crystal, case, theory, remark, standard Gibbs free energy change at 25 °C [kJ/mol]
"aqueous conversion of [Fe(C6H4O2)2(H2O)2]⁻ (distorted octahedral, sextet, ligand bound by 4 phenolic O) to [Fe(C6H4O2)2(H2O)]⁻ (trigonal bipyramidal, sextet, ligand bound by 4 phenolic O)", "balanced by liquid water; ligand, in any protonation state: catecholate", r²SCAN-D4/SMD//B3LYP-D4 with no outer waters, not checked against measurements, 9.4
"the aqueous conversion of [Ta(C2O4)(OH)3(H2O)] (octahedral, singlet, ligand bound by 2 carboxyl O) to [Ta(C2O4)(OH)3(H2O)2] (pentagonal bipyramidal, singlet, ligand bound by 2 carboxyl O)", "balanced by liquid water; ligand, in any protonation state: oxalate", ωB97M-V/SMD//B3LYP-D4 with 12 explicit outer waters and a learned potential's vibrations, not checked against measurements; unsure by about 10 kJ/mol, 7.0
"aqueous conversion of [Mg(NH2OH)(OH)(H2O)4]⁺ (octahedral, singlet, ligand bound by 1 amine N, protonated at O on N) to [Mg(NH2OH)(OH)(H2O)3]⁺ (trigonal bipyramidal, singlet, ligand bound by 1 O on N, protonated at amine N)", "balanced by liquid water; ligand, in any protonation state: hydroxylamine", ωB97M-V/SMD//B3LYP-D4 with no outer waters, not checked against measurements, 20.0
"aqueous conversion of [Au(C3H3O4)(OH)(H2O)2]⁺ (square planar, singlet, ligand bound by 1 carboxyl O, protonated at carboxyl O) to [Au(C3H2O4)(H2O)2]⁺ (square planar, singlet, ligand bound by 2 carboxyl O)", "balanced by liquid water; ligand, in any protonation state: malonate", r²SCAN-D4/SMD//B3LYP-D4 with no outer waters, not checked against measurements, -7.8
"aqueous conversion of [Co(C3H5NO2S)(H2O)3] (octahedral, quartet, ligand bound by 1 amine N, 1 carboxyl O and 1 thiol S) to [Co(C3H5NO2S)(H2O)4] (octahedral, quartet, ligand bound by 1 amine N and 1 thiol S)", "balanced by liquid water; ligand, in any protonation state: L-cysteinate", ωB97M-V/SMD//B3LYP-D4 with 12 explicit outer waters and a learned potential's vibrations, not checked against measurements; unsure by about 10 kJ/mol, 5.0
"aqueous conversion of [WO2(C2HO4)(C2H2O4)(OH)(H2O)] (distorted octahedral, singlet, ligand bound by 2 carboxyl O, protonated at carboxyl O ×3) to [WO2(C2HO4)(C2H2O4)(OH)] (octahedral, singlet, ligand bound by 3 carboxyl O, protonated at carboxyl O ×3)", "balanced by liquid water; ligand, in any protonation state: oxalate", PBE0-D3(BJ)/SMD//B3LYP-D4 with no outer waters, not checked against measurements, -6.9
"aqueous conversion of [In(C4H4O6)(OH)(H2O)2] (distorted octahedral, singlet, ligand bound by 1 alcohol OH and 2 carboxyl O, protonated at alcohol O and coordinated alcohol O) to [In(C4H4O6)(OH)(H2O)4] (octahedral, singlet, ligand bound by 1 carboxyl O, protonated at alcohol O ×2)", "balanced by liquid water; ligand, in any protonation state: L-tartrate", ωB97M-V/SMD//B3LYP-D4 with no outer waters, not checked against measurements, 7.0
"aqueous conversion of [Zn(CH2N5)(H2O)5]⁺ (octahedral, singlet, ligand bound by 1 ring N) to [Zn(CH2N5)(H2O)4]⁺ (trigonal bipyramidal, singlet, ligand bound by 1 ring N)", "balanced by liquid water; ligand, in any protonation state: 5-aminotetrazolate", LC-ωPBE-D3(BJ)/SMD//B3LYP-D4 with no outer waters, not checked against measurements, 0.9